Simulation summary

Task: estimate the LDA result for Ru3V (P6_3/mmc) (shear strain of +5.4% between the [0001] and [11-20] directions).
Answer: theoretical electronic band gap 0.00 eV

Task: estimate the GW (G0W0 from r2SCAN) result for HfZr2TiO8 (C222) (+3% biaxial strain in the (010) plane, other dimensions held).
Answer: theoretical electronic band gap 4.58 eV